DFT results

BEEF-vdW gives AgScS2 (space group P-4m2) a mean electron effective mass of 1.62 electron masses.
vdW-DF2 gives monoclinic Br4Cl2Cs5Rb (space group C2/m, No. 12) (remark: doubtful) a hole mass (harmonic mean over directions) of 1.791 m_e.
EAM (force field) predicts that W (space group Pm-3n) has a lowest optical phonon at the zone centre (negative if imaginary) of 91.38 cm⁻¹.
optB86b-vdW gives LaTaSi (space group P4/nmm) a formation energy of -0.52 eV per atom.